Calculated properties

Within r2SCAN+rVV10, a tellurium-on-chlorine substitution in a sheet of MnSn2O2Cl2 (1 in every 10 substituted) (remark: not the ground state) is found to have an electron affinity (EA) of 4.93 eV.

Within r2SCAN, ordered Sr0.25Ca0.75Au2Al (space group #44) is found to have a ΔHf of -0.70 eV per atom.

The (11-20) surface of YInSe3 (space group R3c) (10.6 Å film) was studied in vdW-DF-C09, where its electron affinity (EA) equals 4.69 eV.

The (11-20) surface plane of Hf2CN4 (space group #164) (7.0-Å-thick slab) was studied in optB88-vdW, where its ionization potential (IP) equals 5.25 eV.

Within HSEsol, a gallium-on-silicon substitution (next to 3 Mo, 5 Si and 2 W) in ordered W0.75Mo0.25Ge0.5Si1.5 (space group #12) (1 in every 18 substituted) is found to have a DOS within ~0.4 eV of EF of 0.138 states/eV per atom.

Within r2SCAN+rVV10, a neutral missing niobium atom (site 2 of 2) in Nb2WSe2Te4 (space group #156) (36 atoms per supercell) is found to have a DOS within ~0.4 eV of EF of 0.451 states/eV per atom.

Within LDA, MnFeCo3Ni3 (space group #12) is found to have a magnetization M of 1.24 Bohr magnetons per atom.

A nitrogen-on-oxygen substitution (site 2 of 3) in ordered Ba0.5Ca0.5HfO3 (space group #44) (1 in every 18 substituted) was studied in PBEsol, where its total spin magnetic moment of the cell equals 1 μ_B and its highest spin moment of any atom equals 0.634 μ_B.

Within LDA, O substituting for N (site 3 of 3) in Ti4VC2N3 (space group R3m) (1 in 12) is found to have a DOS within ~0.4 eV of EF of 0.387 states/eV per atom.

Within HSE06, a neutral Th vacancy in K2ThSnSe4 (space group P2/m) (32-atom cell, from the pure elements) (remark: doubtful: it includes the strain energy of another functional's geometry) is found to have an E_form of 7.06 eV.

The (110) surface of Mn2CoSb (space group F-43m) (6.3 Å film) was studied in HSE03, where its magnetization M equals 2.47 Bohr magnetons per atom.

The (0 1 0) surface plane of Sr2GeO4 (space group #11) (14.6-Å-thick slab) was studied in AM05, where its computed Eg (direct) equals 3.401 eV.

Within HSE06, Cr substituting for Ti in rock-salt TiN (space group Fm-3m) (1 in 16) is found to have a DOS within ~0.4 eV of EF of 0.281 states/eV per atom, a spin polarisation of the electronic states near the Fermi level of -2.54 % and a highest spin moment of any atom of 2.486 μ_B.

Within r2SCAN, Sb substituting for Se (site 2 of 2) in Hg4S3Se (space group P3m1) (1 in 6) is found to have an a of 4.234 angstrom, a lattice parameter c of 27.95 angstrom, a mean distance between the dopant and its 4 nearest neighbours of 2.713 angstrom and a change in average atomic volume of 0.724 %.

A neutral missing strontium atom (next to 12 Al and 4 Sr) in ordered Sr0.75Ca0.25Al2 (space group #156) (36 atoms per supercell) was studied in r2SCAN, where its mean outward displacement of first-shell atoms from the defect site equals -0.026 angstrom and its largest displacement of a host atom equals 0.227 angstrom.

The (1 0 0) surface plane of ordered Rb0.5Li0.5Br (space group #71) (4.3-Å-thick slab) was studied in HISS, where its ionization potential (IP) equals 7.44 eV.

Within PBEsol, Sc4Pt2Ag (space group R-3m) is found to have a ΔHf of -0.81 eV per atom.

Within HSE06, Ni2Sn (space group #194) is found to have a DOS within ~0.2 eV of EF of 0.410 states/eV per atom.

Ni2AlO4 (space group #141) was studied in r2SCAN+rVV10, where its DOS within ~0.4 eV of EF equals 0.426 states/eV per atom, its spin polarisation of the electronic states near the Fermi level equals 91.46 % and its highest spin moment of any atom equals 1.370 μ_B.

A neutral cadmium-on-tellurium antisite defect (next to 4 Cd) in ordered Cd0.75Zn0.25S0.5Te0.5 (space group #156) (32 atoms per supercell) was studied in CAM-B3LYP, where its computed occupied-unoccupied gap equals 2.364 eV.

TiPt3 (space group #139) was studied in HSE06, where its computed bandgap equals 0.00 eV.

An oxygen-on-carbon substitution in Ge2Si5C (space group #38) (1 in every 4 substituted) was studied in LDA (remark: doubtful: it includes the strain energy of another functional's geometry), where its substitution energy E_sub equals -3.13 eV.

Sc2Pd8Te (space group #123) was studied in r2SCAN+SOC, where its DOS within ~0.4 eV of EF equals 0.294 states/eV per atom.

Within HSE06, the (0 0 1) surface plane of Sc4FeTe (space group #15) (10.1-Å-thick slab) is found to have a computed bandgap of 0.00 eV.

In the lab, undoped As2Te3 (amorphous) shows an optical gap of 0.83 eV (300 K, liquid quenched). A chromium-on-tellurium substitution (3-fold site) in rhombohedral As2Te3 (1 in every 21 substituted) was studied in HSE06 (remark: doubtful: the moment doesn't fit the electron count, so bands are partly filled on this k-mesh), where its computed largest gap near EF equals 0.339 eV, its computed occupied-unoccupied gap equals 0.000 eV, its total spin magnetic moment of the cell equals 3.75 μ_B and its highest spin moment of any atom equals 3.583 μ_B.

Within r2SCAN, the (11-20) surface plane of ordered Hg0.4Zn0.6Se0.2Te0.8 (space group #160) (6.5-Å-thick slab) is found to have a specific surface energy of 0.26 J m⁻².

Within HSE03, a slab cut parallel to the (110) plane of Ru3Ir2NiAl2 (thickness ≈ 8 Å, indices referred to the ordered cell, Cu substituted for the outermost Al) is found to have a workfunction of 4.96 eV.

Within PET-OMat-S (machine-learned potential), ThRuSi3 (space group #107) is found to have an average volume per atom of 17.8 A^3/atom.

Within r2SCAN, a silicon-on-copper substitution in L10 AuCu (space group #123) (1 in every 16 substituted) is found to have an a of 2.900 angstrom, a lattice parameter c of 3.469 angstrom, a mean distance between the dopant and its 12 nearest neighbours of 2.763 angstrom and a change in average atomic volume of 0.415 %.

The (11-20) surface plane of ordered AlP0.25As0.75 (space group #156) (9.9-Å-thick slab) was studied in r2SCAN+rVV10, where its specific surface energy equals 0.93 J m⁻².

Within vdW-DF-cx, the (10-10) surface plane of MgSc2B6 (space group #191) (9.3-Å-thick slab) is found to have a workfunction of 3.90 eV.

The (11-20) surface plane of Be6NiZn (space group #166) (3.7-Å-thick slab) was studied in SG4 (remark: doubtful: it includes the strain energy of another functional's geometry), where its specific surface energy equals 1.92 J m⁻².